Simulation summary

vacuum-separated ZrO2 (111) slab containing 6 cation layers and constructed from the monoclinic structure (space group P21/c), bare, doped with 1 Si for Zr per 49 Å² cell, dopants in the middle layers
functional: r2SCAN+rVV10
remark: not checked against measurements
mean effective co-ordination number of silicon: 4.0
avg. bond length (Si): 1.662 angstrom
average Bader effective charge of Si: 3.19 e
mean bond-vector change far from the dopant atoms: 0.06 angstrom